{"compound": "wurtzite AlN(0001) film sandwiched between two W(110) electrodes under short-circuit boundary conditions", "system": "8 cation planes thick, bcc W strained to fit the film, abrupt single-domain model, polarized from bottom to top, with one N moved from the film's outermost layer into the electrode at the bottom interface, one per 42 Å², neutral cell", "method": "LDA on r2SCAN+rVV10 geometries", "remark": "not checked against measurements", "energy with that N displaced into the electrode, relative to leaving it in place [eV]": 2.99}